Simulation summary

CrMnSe4 (P2/m) | HSE | calculated band gap 0.0 eV
Sn3Se4 (001) surface (C2/m), thickness t = 18.6 Å | HSE | calculated band gap 0.0 eV
MnAuAg (100) surface (I4mm), thickness t = 6.6 Å | HSE | calculated band gap 0.0 eV
Hf2WTiTe8 (C2/m) | HSE | calculated band gap 0.0 eV
Cs2IrCl4Br2 (100) surface (I4/mmm), thickness t = 14.8 Å | r²SCAN (remark: doubtful: the gap is so narrow that the bands may be crossed or inverted) | calculated band gap 0.1 eV
Sc2Al4As5Se (C2) | HISS | calculated band gap 0.0 eV
YScN2 (001) surface (I41/amd), thickness t = 13.9 Å | HISS | calculated band gap 1.6 eV
CoPtNi2 (I-4m2), (100) surface, 3.6 Å film | HSE | calculated band gap 0.0 eV
BaCuBiAs (P4/nmm) | r²SCAN | calculated band gap 0.0 eV
ordered Ba2Si0.5Ge0.5 (11-20) surface (R-3m), thickness t = 13.9 Å | HISS+SOC | calculated band gap 0.1 eV
Pt4NiPd3Au4Ga4 (I4mm) | HSE | calculated band gap 0.0 eV
MgScZr2 (110) surface (Pmm2), thickness t = 7.7 Å | r²SCAN | calculated band gap 0.0 eV